Computed values

Zr (space group P6_3/mmc), vacancy-assisted Ga migration, substitutional on the Zr site, paired with V_Zr by DFT (r2SCAN) (remark: this method missed its lab check on differences between solutes) → activation energy of diffusion with equilibrium vacancies 3.19 eV, activation energy of diffusion at a fixed vacancy concentration 0.90 eV
RuSi (space group Pm-3m), Si vacancy (V_Si) diffusion, self-diffusion, rich conditions limited only by precipitation of the pure elements or spontaneous vacancies, not by secondary compounds by PBEsol on r²SCAN geometries (remark: the same calculation in r2SCAN missed its lab check; diffusion in real samples may be far faster) → Ea for diffusion, equilibrium cv, Ru-rich 1.96 eV, Ea for diffusion, equilibrium cv, Si-rich 2.88 eV
TiC (space group Fm-3m), vacancy-assisted Ga migration, C-substitutional, in a pair with V_C, rich limits at Δμi = 0 or zero vacancy formation energy, whichever is reached first, without other compounds by PBEsol on r²SCAN geometries (remark: the same calculation in r2SCAN missed its lab check; diffusion in real samples may be far faster) → Ea for diffusion, equilibrium cv, Ti-rich 2.59 eV, Ea for diffusion, equilibrium cv, C-rich 3.26 eV
Al3Ni2 (space group P-3m1), Ni vacancy (V_Ni) diffusion, self-diffusion, rich conditions limited only by precipitation of the pure elements or spontaneous vacancies, not by secondary compounds by PBEsol on r²SCAN geometries (remark: the same calculation in r2SCAN missed its lab check; the whole cell distorts, so it may depend on the cell's size; diffusion in real samples may be far faster) → Ea for diffusion, equilibrium cv, Ni-rich 4.50 eV, Ea for diffusion, equilibrium cv, Al-rich 2.94 eV
AlTa2C (space group P6_3/mmc), vacancy-assisted La migration, substitutional on the Al site, paired with V_Al by RPBE on r²SCAN geometries (remark: the same calculation in r2SCAN missed its lab check; an upper bound; diffusion in real samples may be far faster) → diffusion activation energy at the equilibrium vacancy concentration, bulk Al reference 2.93 eV
Hf (space group P6_3/mmc), vacancy-assisted Ti migration, substitutional on the Hf site, paired with V_Hf by optB86b-vdW on r²SCAN geometries (remark: the same calculation in r2SCAN missed its lab check on differences between solutes) → activation energy of diffusion with equilibrium vacancies 3.30 eV, activation energy of diffusion at a fixed vacancy concentration 0.98 eV
Ni3Si (space group Pm-3m), vacancy-assisted Rh migration, Ni-substitutional, in a pair with V_Ni, rich limits at Δμi = 0 or zero vacancy formation energy, whichever is reached first, without other compounds by optB86b-vdW on r²SCAN geometries (remark: the same calculation in r2SCAN missed its lab check; an upper bound; diffusion in real samples may be far faster) → Ea for diffusion, equilibrium cv, Ni-rich 2.57 eV, Ea for diffusion, equilibrium cv, Si-rich 1.97 eV
Pd2Si (space group P-62m), vacancy-assisted Mg migration, Pd-substitutional, in a pair with V_Pd, rich limits at Δμi = 0 or zero vacancy formation energy, whichever is reached first, without other compounds by RPBE on r²SCAN geometries (remark: the same calculation in r2SCAN missed its lab check; the whole cell distorts, so it may depend on the cell's size; diffusion in real samples may be far faster) → Ea for diffusion, equilibrium cv, Pd-rich 2.48 eV, Ea for diffusion, equilibrium cv, Si-rich 1.49 eV